Computed values

formula, symmetry, lab value, theory, incompressibility [GPa]
Co2MgS4, #227, -, r2SCAN, 107
TcMo2Ge, #131, -, PBEsol, 265
Tb8P2S7, #162, -, r2SCAN, 83
Ir2PtCs2Te6, #162, -, r2SCAN+rVV10, 41
LiGaSiAs2Te, Cc, -, r2SCAN+rVV10, 49
TaAgRb2Se4, #70, -, r2SCAN+rVV10, 19
GaBeAsTe, #160, -, r2SCAN+rVV10, 67
SnBe4As11, #12, -, r2SCAN, 41
Mn9CoZn2N12, #69, -, r2SCAN, 233
ZnAlNOF6, Pnma, -, r2SCAN, 28
Zr2ScTlSe6, #148, -, r2SCAN+rVV10, 28
Ni3CaO5, #11, -, r2SCAN, 147
CoTa4Si, #127, -, r2SCAN, 232
NbAlO3, #187, -, r2SCAN, 250
Mn2ZnO3, #44, -, r2SCAN+U, 128
Ti2NiO5, #15, -, r2SCAN+U, 193
Mo3ReC4, P-6m2, -, r2SCAN, 385
Mo7WHf8Li16O48, #1, -, r2SCAN+U, 116
B1 BaSe, -, bulk modulus = 36 GPa (rock-salt), r2SCAN+rVV10, 41
ZrHfO4, #119, -, r2SCAN, 190
Be5Ni3Co, #65, -, r2SCAN, 193
BeCo2Si, #225, -, r2SCAN, 241
WTa2Sb, #131, -, r2SCAN+rVV10, 226
TiCuGdLaO6, #4, -, r2SCAN+U, 143